Calculated properties

LaRhPdSn2 (P4/nmm)
functional: r2SCAN
La 5d contribution to N(EF) in states per eV per La atom: 0.75
La 4f contribution to N(EF) in states per eV per La atom: 0.074
Rh 4d contribution to N(EF) in states per eV per Rh atom: 0.55
Pd 4d contribution to N(EF) in states per eV per Pd atom: 0.18
Sn 5s contribution to N(EF) in states per eV per Sn atom: 0.040
Sn 5p contribution to N(EF) in states per eV per Sn atom: 0.33

monoclinic Zr2BiTe (P21/c, No. 14)
functional: r2SCAN+rVV10
intraband plasma frequency: 2.14 eV
√⟨v_F²⟩: 2.69 ×10⁵ m/s
electrical resistivity times electron MFP: 30.8 ×10⁻¹⁶ Ω m²
ωp,min: 1.63 eV
plasma frequency along the direction where it is highest: 2.64 eV
resistivity × MFP along the best axis: 22.0 ×10⁻¹⁶ Ω m²

monoclinic Ag3UI2Cl6 (C2/m, No. 12)
functional: HSE06
calculated band gap: 1.87 eV

Sc3As (Cmcm)
functional: r2SCAN
d ln M/d ln V: 1.22
bulk modulus: 75.7 GPa

orthorhombic TeS7Cl2 (Pnma, No. 62)
functional: r2SCAN+rVV10
electron effective mass along [001]: 1.8 m0
effective mass of electrons along the crystallographic b axis: 2.1 m0
me* along a: 4.8 m0

monoclinic La5TaN6 (C2/m, No. 12)
functional: HSE06
calculated electronic band gap Eg with SOC included: 0.00 eV

BaGe2O2N2 (Pbcn)
functional: r2SCAN
mean net atomic charge of Ba from Bader analysis: 1.62 e
mean net atomic charge of Ge from Bader analysis: 2.22 e
mean net atomic charge of O from Bader analysis: -1.36 e
mean net atomic charge of N from Bader analysis: -1.67 e

orthorhombic Ba2Pd2In (Cmmm, No. 65)
functional: r2SCAN
E_f: -0.60 eV/atom

tetragonal YRu4P3 (P4/mmm, No. 123)
functional: r2SCAN
optical absorption per unit volume of a small spherical particle in water between 400 and 700 nm: 15 μm²/μm³
optical absorption per unit volume of a small spherical particle in water between 700 and 1350 nm: 8.5 μm²/μm³

Sr2Au3Al4Sn (P-4m2)
functional: r2SCAN
intensity reflection coefficient at 450 nm: 51 %
intensity reflection coefficient at 550 nm: 53 %
intensity reflection coefficient at 633 nm: 60 %
intensity reflection coefficient at 650 nm: 61 %

MgFeB4 (Cmmm)
functional: r2SCAN
mean net atomic charge of Mg from Bader analysis: 1.72 e
mean net atomic charge of Fe from Bader analysis: 0.49 e
mean net atomic charge of B from Bader analysis: -0.55 e

Rb3TlO3 (P21/c)
functional: r2SCAN
⟨V_Bader⟩(Rb): 27.1 Å3
⟨V_Bader⟩(Tl): 21.3 Å3
⟨V_Bader⟩(O): 19.3 Å3

tetragonal LaCeO2Te (I4mm, No. 107)
functional: r2SCAN
modulus of the Ce atomic spin moment with SO coupling: 0.91 Bohr magnetons
net spin moment with SOC: 0.99 μB per formula unit

monoclinic Y6Ge3SeS2 (C2/m, No. 12)
functional: r2SCAN
bare intraband plasma frequency ħω_p: 2.22 eV
lowest bare plasma energy over all polarisations: 1.98 eV
lowest volume plasmon energy Ep: 15.91 eV
solar absorptance at zero transmittance: 61 %
visible light transmission (VLT) through a 10 nm film: 44 %
width of the photon-energy range with hyperbolic dispersion: 0.00 eV

tetragonal LaZnGa6 (P4/mmm, No. 123)
functional: r2SCAN
dNN(Ga–Ga): 2.44 angstrom
nearest-neighbour bond length d(Zn–Ga): 2.62 angstrom
nearest-neighbour bond length d(La–Ga): 3.35 angstrom

orthorhombic La5YGa6 (Cmmm, No. 65)
functional: r2SCAN
optical absorption per unit volume of a small spherical particle in water between 400 and 700 nm: 15 μm²/μm³
optical absorption per unit volume of a small spherical particle in water between 700 and 1350 nm: 3.2 μm²/μm³